Fe4Co [Fmmm] | PBEsol | magnetic moment 2.18 Bohr magnetons per atom
VFe$_{4}$Al$_{3}$ intermetallic [P4/mmm, No. 123], substitutional Sn impurity at the Al site (site 2 of 2), substitution level 1/12 | PBEsol (remark: doubtful: the average over energy may be far from the value at the Fermi level itself, and can even change the other way) | spin polarization near the Fermi level -39.67 %